## Sn_Ga-H complex near the a-Al2O3/a-InGa3Zn2O8 interface, at a depth of 0.7 Å in amorphous InGa3Zn2O8 from interface 1
DFT-r2SCAN results
remark: one site in one model; one charge is only metastable; the glass itself may hold the carrier; an unsure charge correction; the same calculation in HSE06 missed its lab check
trap energy E_T − E_V for the +2/+1 transition, with respect to the a-InGa3Zn2O8 valence band: 2.27 eV